Simulation summary

wurtzite AlN, oxygen–lithium defect pair (O_N–Li_Al), charge 0, spin 1/2, about Cs symmetry, nucleus: Al with 4 N at 1.87 to 1.89 Å, 1.89 Å from the atom with the most spin
functional: DD-PBE0 on HSE06 geometries
remark: the isotropic part lacks core polarization
isotropic ²⁷Al HFCC: -26.5 MHz
axial part b of the aluminum-27 hyperfine interaction (A∥ = A_iso + 2b): 1.28 MHz

α-Al2O3 (R-3c), Ca on Al's site next to Cl on O's site, charge +2, spin 1, about C1 symmetry, nucleus: Al with 6 O at 1.80 to 2.11 Å, 5.9 Å from the atom with the most spin
functional: DD-PBE0 on HSE06 geometries
remark: the isotropic part lacks core polarization
isotropic ²⁷Al HFCC: -14.8 MHz
axial part b of the aluminum-27 hyperfine interaction (A∥ = A_iso + 2b): 0.41 MHz